Simulation summary

When a surface Si atom (bonded to H and 2 Si, and to Mo of the adsorbate; 1.5 Å below the adsorbate-free surface's top heavy atom) beside reacted MoO2Cl2 (inserted into a surface Si-Si bond) on silicon (100) surface (2×1) whose dimers each carry one hydrogen atom and one OH group, with all the groups on the same side of the row (coverage 0.85 per nm²) is calculated with HSE06 ΔSCF on r2SCAN+rVV10 geometries (remark: its lab check passed, but had no case like this; other products may be lower), the binding energy Eb of the silicon 2p3/2 level with respect to the vacuum level of the surface without adsorbates (calibrated to one measured line) is 103.96 eV and the Si 2p3/2 core-level shift with respect to the substrate line is 0.28 eV.
We ran PBEsol ΔSCF on r2SCAN+rVV10 geometries on a surface Si atom (bonded to 3 O, and to F of the adsorbate; 1.5 Å below the adsorbate-free surface's top heavy atom) beside reacted XeF2 (split into FXe (on O) and F (on Si)) on surface of dried amorphous SiO₂, with exposed Si atoms under strain and 1.4 free OH per square nanometre (coverage 0.69 per nm²) (remark: its lab check passed, but had no case like this; one small patch, and a learned potential made the glass; the surface is metastable, as it has a lower form; other products may be lower) and found that its binding energy Eb of the silicon 2p3/2 level with respect to the vacuum level of the surface without adsorbates (calibrated to one measured line) is 109.11 eV and its Si 2p3/2 core-level shift with respect to the substrate line is 0.54 eV.
We ran HSE06 ΔSCF on r2SCAN+rVV10 geometries on a Si atom (in C3H9Si; bonded to 3 C, and to N of the surface) of the adsorbed product of the step N-H* + SiMe3Cl → N-SiMe3* + HCl on (0001) face of beta-Si₃N₄ bearing 6.0 NH₂ and 6.0 NH species per square nanometre (coverage 0.67 per nm²) (remark: its lab check passed, but had no case like this; the product may have lower forms) and found that its binding energy Eb of the silicon 2p3/2 level with respect to the vacuum level of the surface without adsorbates (calibrated to one measured line) is 104.61 eV and its Si 2p3/2 core-level shift with respect to the substrate line is -0.07 eV.
We ran PBEsol ΔSCF on r2SCAN+rVV10 geometries on a surface Si atom (bonded to 2 Si and 3 Ti, and to O of the adsorbate; level with the adsorbate-free surface's top heavy atom) beside intact adsorbed acetone on bare C54-TiSi2(001) (coverage 0.64 per nm²) (remark: its lab check passed, but had no case like this; the thin slab distorts; the surface is metastable, as it has a lower form) and found that its Si 2p3/2 XPS peak position on a Fermi-referenced binding-energy scale calibrated with one measured line is 99.93 eV and its Si 2p3/2 core-level shift with respect to the substrate line is 0.77 eV.
We ran RPBE ΔSCF on r2SCAN+rVV10 geometries on a Si atom (in C6H18N3Si; bonded to 3 N, and to O of the surface) of reacted SiH(NMe2)3 (split into C6H18N3Si (on O) and H (on Ru)) on O-precovered Ru(0001) (0.25 ML, hcp sites, 2×2) (coverage 0.99 per nm²) (remark: its lab check passed, but had no case like this; other products may be lower) and found that its Si 2p3/2 XPS peak position on a Fermi-referenced binding-energy scale calibrated with one measured line is 101.68 eV.
We ran HSE06 ΔSCF on r2SCAN+rVV10 geometries on a Si atom (bonded to 3 C, and to O of the surface) of intact adsorbed SiMe3Cl on a-InGaZnO₄ (6.9 OH/nm²) (coverage 0.86 per nm²) (remark: its lab check passed, but had no case like this; one small patch, and a learned potential made the glass; the surface is metastable, as it has a lower form; partly dissociated, with a bond stretched by over 18%; at best metastable, as a reacted form is lower) and found that its binding energy Eb of the silicon 2p3/2 level with respect to the vacuum level of the surface without adsorbates (calibrated to one measured line) is 105.88 eV.
We ran PBEsol ΔSCF on r2SCAN+rVV10 geometries on a Si atom (bonded to 3 H and N, and to 2 O of the surface) of intact adsorbed trisilylamine on hydroxylated monoclinic HfO2(-111), with 2.3 terminal OH and 2.3 bridging OH per nm² (coverage 0.76 per nm²) (remark: its lab check passed, but had no case like this) and found that its binding energy Eb of the silicon 2p3/2 level with respect to the vacuum level of the surface without adsorbates (calibrated to one measured line) is 105.77 eV.
We ran HSE06 ΔSCF on r2SCAN+rVV10 geometries on a Si atom (bonded to 4 Cl, and to O of the surface) of intact adsorbed SiCl4 on amorphous Al2O3 with 7.2 OH per nm² (coverage 0.90 per nm²) (remark: its lab check passed, but had no case like this; one small patch, and a learned potential made the glass; the surface is metastable, as it has a lower form; a bond of the surface opens) and found that its binding energy Eb of the silicon 2p3/2 level with respect to the vacuum level of the surface without adsorbates (calibrated to one measured line) is 108.75 eV.